According to PBEsol, LaCoGeH in P4/nmm has a volume of 15.7 Å³/atom.

According to r²SCAN+D4, TaSeS in P6₃mc (remark: the magnetic order is undecided) has a magnetic moment of 0.25 μB/atom.

According to HSE06, Cs₃H₂F in P4/mmm has a theoretical band gap of 4.21 eV.

According to r²SCAN+rVV10, RbSn₂Sb₂ in R3̄m has a volume of 34.4 Å³/atom.